Relaxed structures from a DFT study of interstitial C near the interface of nitrided SiO2 on 4H-SiC(11-20)

They can include metastable forms and reference structures, such as a clean host or a free molecule. Learned potentials proposed many of the starting structures, and made any amorphous part.

A periodic cell (C69H4N12O60Si107, charge -1, net moment 1 μB), relaxed in r2SCAN:
252
Lattice="10.6618 0 0 0 10.0772 0 0.2082 1.0451 27.3764" pbc="T T T"
Si 7.988 0.444 0.749
C 2.712 2.236 0.652
Si 0.913 2.968 0.7
N 10.155 7.325 0.728
C 6.275 9.728 0.749
Si 2.61 0.345 0.767
Si 6.266 2.901 0.811
N 0.922 4.727 0.818
Si 4.601 5.331 0.82
Si 6.229 7.852 0.762
Si 1.054 8.141 0.795
N 7.848 2.188 0.934
N 6.209 4.646 0.93
N 4.649 7.085 0.938
N 0.988 9.861 1.003
Si 9.05 7.805 2.104
Si 5.371 0.321 2.249
C 10.674 2.241 2.207
Si 8.882 2.892 2.222
Si 7.207 5.314 2.229
Si 1.796 5.362 2.211
C 7.243 7.214 2.174
C 1.887 7.251 2.235
Si 3.664 7.816 2.237
C 3.618 9.732 2.212
C 8.957 9.745 2.17
Si 0.025 0.375 2.285
C 5.341 2.204 2.284
Si 3.583 2.832 2.266
C 3.571 4.721 2.259
C 8.877 4.688 2.259
Si 9.787 5.313 3.698
C 9.848 7.229 3.725
Si 6.324 7.84 3.748
Si 2.71 0.284 3.776
Si 8.059 0.287 3.756
C 2.684 2.183 3.777
C 8.046 2.172 3.792
Si 0.908 2.838 3.764
Si 6.271 2.824 3.797
C 0.931 4.718 3.764
C 6.253 4.715 3.798
Si 4.49 5.332 3.798
C 4.532 7.233 3.795
Si 0.955 7.856 3.773
C 6.283 9.731 3.766
C 0.927 9.755 3.809
Si 0.053 0.294 5.331
Si 5.394 0.286 5.301
C 0.043 2.189 5.316
C 5.372 2.181 5.324
Si 3.595 2.807 5.312
Si 8.927 2.815 5.309
C 3.59 4.696 5.327
C 8.942 4.702 5.318
Si 1.816 5.33 5.3
Si 7.167 5.322 5.306
C 1.846 7.227 5.311
C 7.185 7.22 5.3
Si 3.626 7.848 5.313
Si 8.96 7.839 5.272
C 3.613 9.736 5.314
C 8.945 9.728 5.304
Si 2.72 0.285 6.85
Si 8.054 0.283 6.836
Si 0.934 2.806 6.845
Si 6.268 2.803 6.847
Si 4.495 5.32 6.848
Si 9.825 5.32 6.836
C 9.84 7.216 6.831
Si 0.952 7.842 6.84
Si 6.288 7.839 6.829
C 6.278 9.727 6.842
C 2.71 2.178 6.858
C 8.044 2.177 6.86
C 0.939 4.692 6.85
C 6.271 4.692 6.856
C 4.509 7.216 6.855
C 0.946 9.731 6.87
C 5.378 2.173 8.384
C 10.71 2.172 8.391
Si 3.603 2.798 8.389
Si 8.934 2.796 8.389
C 3.606 4.686 8.391
C 8.939 4.685 8.391
Si 1.83 5.316 8.377
Si 7.166 5.317 8.379
C 1.843 7.211 8.378
C 7.175 7.211 8.37
Si 3.618 7.836 8.384
Si 8.951 7.834 8.364
C 3.611 9.726 8.392
C 8.944 9.723 8.383
Si 5.389 10.356 8.37
Si 10.719 10.356 8.398
C 2.711 2.167 9.939
C 8.042 2.166 9.936
Si 0.931 2.787 9.925
Si 6.266 2.794 9.911
C 0.94 4.675 9.92
C 6.274 4.683 9.922
Si 4.501 5.313 9.916
Si 9.825 5.306 9.918
C 4.514 7.209 9.927
C 9.842 7.202 9.908
Si 0.958 7.826 9.909
Si 6.291 7.831 9.902
C 0.948 9.716 9.95
C 6.28 9.719 9.903
Si 2.724 10.348 9.931
Si 8.057 10.349 9.916
C 5.382 2.173 11.446
Si 1.836 5.293 11.445
C 1.853 7.2 11.436
C 7.182 7.208 11.437
Si 8.969 7.825 11.44
Si 5.4 10.348 11.428
C 10.704 2.155 11.465
Si 3.594 2.791 11.472
Si 8.921 2.772 11.481
C 3.622 4.683 11.457
C 8.927 4.667 11.469
Si 7.154 5.311 11.454
Si 3.634 7.825 11.465
C 3.613 9.721 11.479
C 8.942 9.717 11.463
Si 10.718 10.335 11.492
Si 0.892 2.742 13.028
Si 6.253 2.79 12.997
C 0.936 4.646 12.996
C 6.269 4.68 13.034
Si 4.485 5.31 13.013
Si 9.849 5.304 12.972
C 4.557 7.192 13.034
C 9.891 7.191 12.979
Si 0.999 7.809 12.989
Si 6.323 7.816 12.992
C 6.293 9.711 12.966
Si 8.069 10.317 13.025
Si 2.706 10.355 13.022
C 8.02 2.145 13.062
C 2.667 2.163 13.053
C 0.951 9.696 13.093
N 10.578 2.018 14.347
N 5.227 2.156 14.278
N 3.497 4.641 14.332
N 2.016 7.123 14.26
N 7.323 7.15 14.3
Si 1.887 5.387 14.426
N 9.007 9.594 14.367
Si 5.343 10.469 14.379
Si 3.643 2.887 14.472
Si 7.248 5.388 14.478
Si 3.593 7.833 14.496
Si 8.938 7.829 14.458
C 3.648 9.7 14.502
Si 8.994 2.78 14.553
C 9.006 4.682 14.557
Si 10.598 10.34 14.568
H 3.143 10.057 15.409
O 6.339 10.097 15.584
O 0.927 5.167 15.749
H 8.416 2.292 15.826
O 6.486 4.893 15.82
O 9.642 7.113 15.773
Si 9.984 5.501 15.928
O 4.188 7.305 15.917
O 3.129 2.514 15.99
O 0.446 9.879 16.074
O 4.178 4.645 17.144
Si 5.764 5.001 17.241
Si 6.405 9.959 17.158
Si 3.347 3.286 17.411
O 9.549 5.02 17.413
Si 4.663 7.544 17.439
O 7.772 9.229 17.543
O 5.148 9.072 17.64
Si 0.545 9.892 17.703
O 6.46 1.352 17.777
O 5.876 6.521 17.763
O 1.92 3.537 18.095
O 0.478 1.351 18.164
O 1.939 9.264 18.217
O 6.42 3.939 18.263
O 4.239 2.43 18.469
O 3.476 7.238 18.49
O 10.076 9.074 18.54
Si 5.841 2.496 18.706
Si 0.994 2.595 19.033
Si 9.899 4.931 18.988
Si 8.521 9.172 18.967
O 0.471 5.933 19.328
Si 2.738 8.402 19.332
O 10.334 3.437 19.422
O 7.916 7.904 19.756
O 8.648 5.387 19.917
O 8.217 10.472 19.887
O 3.885 9.312 20.005
O 6.277 2.225 20.221
O 1.892 2.137 20.292
O 1.82 7.78 20.516
Si 0.688 6.661 20.766
Si 8.466 6.772 20.758
Si 7.168 1.068 20.925
O 9.933 7.314 21.214
Si 4.516 9.655 21.448
O 6.101 10.024 21.425
Si 2.331 1.741 21.786
O 3.677 0.864 21.93
O 1.028 5.556 21.913
O 7.49 6.553 22.015
O 8.053 1.768 22.076
O 1.056 0.941 22.397
O 4.302 8.357 22.368
O 9.675 3.9 22.552
O 2.67 3.037 22.699
O 7.001 4.065 22.715
Si 8.296 3.113 22.948
Si 10.791 4.949 23.135
Si 6.817 5.607 23.165
O 5.272 6.067 23.328
Si 4.684 7.541 23.707
O 10.052 6.167 23.858
Si 0.885 10.644 23.971
O 1.51 9.178 24.17
Si 2.255 3.181 24.265
O 1.059 4.266 24.257
O 5.873 8.363 24.412
O 10.003 10.664 24.389
O 8.429 2.682 24.503
O 7.585 5.727 24.595
O 3.37 7.422 24.628
O 8.571 8.088 24.703
O 1.691 1.742 24.776
O 7.41 10.389 24.884
Si 8.95 6.537 24.968
Si 8.728 1.223 25.138
O 3.467 3.673 25.199
Si 7.208 8.817 25.174
Si 2.169 8.258 25.348
O 1.062 7.285 26.016
O 9.464 6.216 26.47
O 9.003 1.262 26.718
Si 4.009 4.036 26.684
O 7.055 8.419 26.719
H 0.413 3.655 26.831
C 2.493 9.344 26.763
O 3.222 10.518 26.796
O 5.564 3.512 26.867
O 4.115 5.668 26.872
H 5.939 11.111 27.234
Si 10.739 6.844 27.291

A periodic cell (C69H4N12O60Si107), relaxed in r2SCAN:
252
Lattice="10.6618 0 0 0 10.0772 0 0.2082 1.0451 27.3764" pbc="T T T"
C 2.771 2.02 0.536
Si 9.637 5.39 0.503
Si 2.661 0.087 0.597
Si 8.025 0.383 0.719
Si 6.202 7.803 0.698
C 6.315 9.676 0.715
Si 6.291 2.833 0.785
Si 1.083 2.858 0.751
Si 4.615 5.256 0.819
Si 0.923 7.767 0.802
N 7.878 2.134 0.907
N 1.474 4.521 0.912
N 6.236 4.578 0.929
N 4.639 7.012 0.922
N 9.982 7.098 0.887
N 1.018 9.546 0.863
C 0.066 2.106 2.14
C 8.949 4.652 2.124
C 7.217 7.153 2.147
C 3.646 9.628 2.141
C 8.982 9.686 2.149
Si 0.099 0.207 2.175
Si 5.398 0.243 2.212
Si 3.623 2.728 2.223
Si 8.935 2.765 2.166
Si 7.178 5.262 2.228
Si 3.676 7.732 2.231
Si 8.989 7.782 2.183
C 5.379 2.122 2.253
C 3.689 4.623 2.311
Si 1.951 5.284 2.314
C 1.902 7.147 2.26
Si 2.743 0.2 3.719
Si 8.095 0.236 3.736
C 2.721 2.101 3.737
Si 0.951 2.743 3.741
Si 9.857 5.278 3.713
Si 6.323 7.786 3.741
C 6.313 9.677 3.739
C 8.098 2.138 3.751
Si 6.305 2.751 3.774
C 0.967 4.635 3.779
C 6.338 4.643 3.799
Si 4.566 5.256 3.817
C 4.549 7.158 3.791
C 9.854 7.177 3.751
Si 0.981 7.787 3.777
C 0.959 9.677 3.753
Si 0.084 0.231 5.294
Si 5.419 0.227 5.281
C 0.077 2.123 5.288
C 5.409 2.122 5.298
Si 3.628 2.74 5.29
Si 8.968 2.754 5.294
C 3.635 4.629 5.323
C 8.982 4.643 5.278
Si 1.855 5.263 5.317
Si 7.211 5.272 5.314
C 1.866 7.16 5.309
C 7.204 7.166 5.286
Si 3.647 7.785 5.308
Si 8.976 7.79 5.292
C 3.638 9.674 5.275
C 8.97 9.679 5.282
C 2.741 2.122 6.832
C 8.074 2.129 6.833
Si 0.965 2.748 6.831
Si 6.296 2.752 6.834
C 0.97 4.635 6.848
C 6.304 4.641 6.844
Si 9.861 5.27 6.827
C 4.529 7.163 6.847
C 9.861 7.165 6.831
Si 0.974 7.788 6.838
Si 6.306 7.789 6.824
C 0.97 9.677 6.837
C 6.301 9.678 6.821
Si 2.745 10.307 6.824
Si 8.078 10.311 6.823
Si 4.525 5.267 6.851
C 0.073 2.124 8.369
C 5.403 2.129 8.364
Si 3.627 2.75 8.376
Si 8.959 2.75 8.375
C 3.631 4.639 8.383
C 8.964 4.639 8.367
Si 1.855 5.269 8.379
Si 7.189 5.273 8.375
C 1.862 7.165 8.37
C 7.194 7.167 8.359
Si 3.638 7.791 8.379
Si 8.969 7.789 8.364
C 3.631 9.68 8.369
C 8.965 9.679 8.364
Si 0.079 10.309 8.379
Si 5.409 10.312 8.356
C 2.731 2.127 9.922
C 8.063 2.128 9.916
Si 0.952 2.746 9.913
Si 6.286 2.756 9.9
C 0.959 4.635 9.911
C 6.295 4.644 9.911
Si 4.52 5.274 9.913
Si 9.845 5.267 9.909
C 4.531 7.171 9.919
C 9.86 7.163 9.898
Si 0.976 7.787 9.903
Si 6.307 7.794 9.895
C 0.966 9.677 9.93
C 6.298 9.681 9.887
Si 2.742 10.309 9.916
Si 8.075 10.311 9.903
C 5.399 2.142 11.43
C 10.721 2.122 11.448
C 3.638 4.651 11.448
Si 1.851 5.261 11.441
Si 7.17 5.28 11.448
C 1.868 7.168 11.426
C 7.196 7.176 11.426
Si 8.982 7.793 11.432
C 8.956 9.685 11.446
Si 5.415 10.317 11.416
Si 8.937 2.74 11.469
Si 3.61 2.759 11.464
C 8.942 4.634 11.454
Si 3.648 7.793 11.462
C 3.627 9.69 11.463
Si 10.733 10.302 11.48
C 2.68 2.139 13.044
C 8.033 2.121 13.047
Si 0.905 2.717 13.017
Si 6.265 2.766 12.988
C 0.946 4.62 12.986
C 6.282 4.655 13.026
Si 4.498 5.285 13.009
Si 9.859 5.278 12.966
C 4.569 7.167 13.032
C 9.904 7.165 12.964
Si 1.01 7.783 12.98
Si 6.334 7.792 12.984
C 6.305 9.687 12.954
Si 2.716 10.332 13.008
Si 8.081 10.293 13.012
C 0.963 9.671 13.08
N 2.026 7.101 14.248
N 10.587 2 14.329
N 5.234 2.137 14.264
N 3.506 4.621 14.322
N 7.337 7.133 14.285
N 9.019 9.574 14.348
Si 1.897 5.366 14.418
Si 8.95 7.813 14.442
Si 5.351 10.45 14.367
Si 9.004 2.76 14.544
Si 3.652 2.868 14.476
Si 7.253 5.374 14.476
Si 3.599 7.819 14.495
C 3.656 9.683 14.485
C 9.01 4.664 14.554
Si 10.606 10.325 14.559
H 3.151 10.044 15.391
O 6.339 10.092 15.579
O 0.934 5.15 15.737
H 8.425 2.264 15.812
O 6.462 4.927 15.815
O 9.66 7.109 15.753
Si 9.994 5.497 15.919
O 4.172 7.33 15.936
O 3.139 2.518 16.001
O 0.438 9.887 16.074
O 4.142 4.68 17.129
Si 5.727 5.042 17.232
Si 6.393 10.018 17.159
Si 3.315 3.322 17.417
O 9.554 5.054 17.411
Si 4.637 7.591 17.461
O 7.805 9.388 17.551
O 5.161 9.106 17.659
Si 0.524 9.957 17.704
O 6.382 1.419 17.755
O 5.836 6.552 17.78
O 0.398 1.428 18.121
O 1.878 3.578 18.084
O 1.941 9.39 18.229
O 6.388 3.991 18.258
O 4.192 2.503 18.518
O 3.434 7.323 18.508
O 10.079 9.138 18.575
Si 5.802 2.558 18.713
Si 0.925 2.653 19.012
Si 9.853 5 18.995
Si 8.521 9.287 18.986
Si 2.704 8.497 19.346
O 10.284 3.507 19.436
O 0.409 6.007 19.379
O 7.851 8.006 19.7
O 8.57 5.467 19.873
O 3.868 9.37 20.04
O 8.247 10.566 19.954
O 6.278 2.304 20.218
O 1.778 2.167 20.29
O 1.722 7.915 20.504
Si 8.354 6.855 20.698
Si 0.591 6.802 20.783
Si 7.174 1.18 20.961
O 9.801 7.397 21.226
Si 4.505 9.816 21.449
O 6.106 10.118 21.438
O 3.757 1.114 21.818
Si 2.333 1.855 21.759
O 7.303 6.634 21.892
O 0.947 5.789 22.004
O 8.009 1.953 22.12
O 1.194 0.955 22.49
O 4.141 8.634 22.488
O 2.604 3.188 22.642
O 9.579 4.161 22.634
O 6.879 4.209 22.81
Si 8.223 3.304 23.003
Si 6.658 5.79 23.123
Si 10.738 5.164 23.227
O 5.133 6.324 23.383
Si 4.773 7.88 23.763
O 6.176 8.604 24.028
O 10.062 6.291 24.147
Si 0.956 10.857 24.081
Si 2.276 3.391 24.212
O 1.121 4.503 24.259
O 10.042 10.82 24.36
O 7.464 6.015 24.499
O 8.462 2.857 24.553
O 1.742 9.56 24.596
O 1.631 2.046 24.843
O 8.688 8.32 24.788
Si 8.803 6.727 25.035
O 7.44 10.605 24.951
Si 8.794 1.388 25.146
O 3.568 3.765 25.096
O 3.835 8.12 25.066
Si 7.271 9.018 25.106
Si 2.753 9.101 25.771
H 0.958 5.645 26.278
Si 4.071 3.959 26.622
O 8.843 6.383 26.602
O 6.849 8.468 26.562
O 3.376 10.388 26.607
O 9.118 1.31 26.725
O 5.627 3.442 26.826
O 1.856 8.271 26.827
O 4.167 5.577 26.879
H 5.98 11.074 27.205
C 0.615 5.448 27.293

A periodic cell (C69H4N12O60Si107), relaxed in r2SCAN:
252
Lattice="10.6618 0 0 0 10.0772 0 0.2082 1.0451 27.3764" pbc="T T T"
C 2.702 2.238 0.647
Si 7.98 0.449 0.742
Si 0.895 2.962 0.698
N 10.14 7.321 0.728
C 6.263 9.734 0.741
Si 2.588 0.376 0.825
Si 6.259 2.906 0.81
N 0.907 4.716 0.83
Si 4.589 5.33 0.817
Si 6.218 7.859 0.75
Si 1.017 8.133 0.839
N 7.84 2.192 0.929
N 6.197 4.654 0.925
N 4.612 7.1 0.906
N 0.979 9.855 0.988
Si 9.024 7.809 2.113
Si 5.372 0.328 2.249
C 10.666 2.238 2.203
Si 8.872 2.888 2.221
Si 1.789 5.348 2.219
Si 7.191 5.318 2.229
C 1.888 7.245 2.225
C 7.22 7.216 2.168
Si 3.663 7.813 2.25
C 3.614 9.73 2.207
C 8.946 9.745 2.163
Si 10.669 0.377 2.288
C 5.335 2.208 2.28
Si 3.581 2.836 2.274
C 3.565 4.724 2.258
C 8.869 4.691 2.258
Si 9.78 5.315 3.707
C 9.836 7.231 3.72
Si 2.7 0.289 3.788
Si 8.051 0.29 3.76
C 2.678 2.185 3.774
C 8.04 2.176 3.788
Si 0.9 2.837 3.769
Si 6.265 2.825 3.801
C 0.923 4.719 3.765
C 6.25 4.716 3.795
Si 4.485 5.33 3.805
C 4.526 7.232 3.792
Si 6.317 7.844 3.753
Si 0.941 7.859 3.781
C 6.274 9.735 3.762
C 0.919 9.756 3.798
Si 0.044 0.296 5.334
Si 5.388 0.289 5.306
C 5.366 2.183 5.322
C 10.699 2.191 5.313
Si 3.59 2.808 5.319
Si 8.921 2.816 5.314
C 3.585 4.697 5.325
C 8.935 4.704 5.315
Si 1.811 5.329 5.306
Si 7.16 5.324 5.311
C 1.839 7.227 5.303
C 7.178 7.222 5.296
Si 3.619 7.849 5.318
Si 8.952 7.842 5.279
C 3.607 9.737 5.31
C 8.938 9.73 5.3
Si 8.048 0.285 6.84
Si 0.929 2.807 6.85
C 0.933 4.694 6.848
Si 9.819 5.321 6.841
C 9.834 7.218 6.828
Si 0.945 7.843 6.844
Si 6.282 7.841 6.833
C 6.271 9.729 6.839
Si 2.713 0.287 6.855
C 2.705 2.179 6.856
C 8.039 2.179 6.857
Si 6.263 2.805 6.852
C 6.266 4.694 6.854
Si 4.491 5.321 6.854
C 4.502 7.218 6.851
C 0.94 9.732 6.864
C 5.373 2.175 8.382
C 10.706 2.173 8.388
Si 3.599 2.799 8.394
Si 8.929 2.798 8.393
C 3.601 4.687 8.389
C 8.934 4.686 8.387
Si 1.825 5.317 8.381
Si 7.161 5.319 8.383
C 1.837 7.212 8.373
C 7.169 7.212 8.368
Si 3.613 7.837 8.388
Si 8.945 7.835 8.368
C 3.606 9.727 8.389
C 8.939 9.724 8.38
Si 5.383 10.358 8.374
Si 10.713 10.357 8.401
C 2.707 2.168 9.937
C 8.038 2.167 9.934
Si 0.928 2.788 9.928
Si 6.262 2.796 9.914
C 0.936 4.676 9.918
C 6.27 4.684 9.92
Si 4.497 5.314 9.92
Si 9.821 5.307 9.921
C 4.509 7.21 9.924
C 9.838 7.203 9.905
Si 0.953 7.827 9.911
Si 6.286 7.833 9.905
C 0.944 9.717 9.946
C 6.276 9.72 9.9
Si 2.719 10.349 9.934
Si 8.052 10.351 9.919
C 5.379 2.174 11.444
Si 1.833 5.294 11.447
C 1.849 7.201 11.433
C 7.178 7.208 11.435
Si 8.964 7.826 11.443
Si 5.396 10.349 11.43
C 10.7 2.156 11.464
Si 3.59 2.792 11.475
Si 8.917 2.773 11.483
C 3.618 4.684 11.456
C 8.923 4.667 11.467
Si 7.151 5.312 11.456
Si 3.629 7.826 11.468
C 3.609 9.722 11.477
C 8.938 9.718 11.46
Si 10.714 10.336 11.493
Si 0.889 2.743 13.03
Si 6.25 2.791 12.999
C 0.933 4.647 12.994
C 6.266 4.681 13.033
Si 4.482 5.311 13.015
Si 9.847 5.304 12.973
C 4.553 7.193 13.033
C 9.887 7.192 12.977
Si 0.995 7.809 12.99
Si 6.318 7.816 12.994
C 6.289 9.712 12.965
Si 8.065 10.317 13.027
Si 2.702 10.356 13.024
C 8.017 2.145 13.061
C 2.664 2.164 13.053
C 0.948 9.697 13.089
N 10.574 2.018 14.345
N 5.224 2.157 14.276
N 3.495 4.642 14.332
N 2.013 7.124 14.259
N 7.319 7.149 14.299
Si 1.885 5.388 14.427
N 9.004 9.594 14.366
Si 5.339 10.47 14.38
Si 3.641 2.888 14.476
Si 7.246 5.387 14.478
Si 3.59 7.835 14.498
Si 8.934 7.829 14.46
C 3.644 9.701 14.502
Si 8.991 2.78 14.554
C 9.004 4.681 14.555
Si 10.595 10.341 14.566
H 3.139 10.058 15.409
O 6.338 10.099 15.581
O 0.926 5.165 15.749
H 8.412 2.291 15.825
O 6.485 4.884 15.817
O 9.639 7.112 15.772
Si 9.983 5.5 15.926
O 4.19 7.307 15.917
O 3.131 2.514 15.994
O 0.449 9.876 16.067
O 4.183 4.642 17.15
Si 5.77 4.997 17.241
Si 6.415 9.959 17.154
Si 3.355 3.282 17.416
O 9.55 5.011 17.411
Si 4.675 7.543 17.436
O 7.786 9.231 17.531
O 5.163 9.07 17.644
Si 0.553 9.886 17.694
O 6.474 1.349 17.78
O 5.887 6.518 17.758
O 1.931 3.529 18.111
O 0.481 1.344 18.161
O 1.951 9.262 18.203
O 6.429 3.938 18.267
O 4.249 2.425 18.473
O 3.493 7.238 18.495
O 10.091 9.062 18.534
Si 5.852 2.493 18.705
Si 0.997 2.583 19.033
Si 9.907 4.922 18.981
Si 8.535 9.167 18.952
O 0.48 5.926 19.319
Si 2.748 8.404 19.321
O 10.341 3.43 19.427
O 7.926 7.9 19.743
O 8.66 5.379 19.918
O 8.235 10.463 19.882
O 3.886 9.325 20.002
O 6.291 2.219 20.222
O 1.88 2.11 20.302
O 1.83 7.784 20.508
Si 0.699 6.663 20.747
Si 8.48 6.772 20.742
Si 7.186 1.061 20.915
O 9.945 7.312 21.207
Si 4.532 9.66 21.434
O 6.119 10.017 21.425
Si 2.346 1.726 21.785
O 3.7 0.867 21.94
O 1.045 5.566 21.907
O 7.508 6.557 22.008
O 8.074 1.757 22.072
O 1.092 0.908 22.43
O 4.303 8.363 22.363
O 9.691 3.903 22.556
O 2.665 3.028 22.701
O 7.016 4.057 22.697
Si 8.311 3.107 22.932
Si 10.804 4.962 23.121
Si 6.838 5.599 23.14
O 5.291 6.058 23.308
Si 4.714 7.531 23.674
O 10.077 6.184 23.858
Si 0.891 10.672 24.002
Si 2.257 3.199 24.258
O 1.072 4.29 24.257
O 1.538 9.225 24.303
O 5.873 8.36 24.414
O 10.01 10.662 24.404
O 8.436 2.684 24.495
O 7.598 5.722 24.579
O 3.398 7.388 24.615
O 8.579 8.089 24.708
O 1.693 1.768 24.812
O 7.409 10.39 24.884
Si 8.955 6.535 24.951
Si 8.724 1.229 25.134
O 3.475 3.68 25.193
Si 7.212 8.817 25.167
Si 2.208 8.185 25.339
O 1.105 7.285 26.073
O 9.475 6.216 26.457
O 8.999 1.265 26.716
Si 4.008 4.041 26.676
O 7.046 8.419 26.714
H 0.403 3.654 26.824
C 2.527 9.355 26.775
O 3.2 10.446 26.795
O 5.557 3.517 26.867
O 4.095 5.674 26.872
H 5.938 1.052 27.223
Si 10.725 6.828 27.312
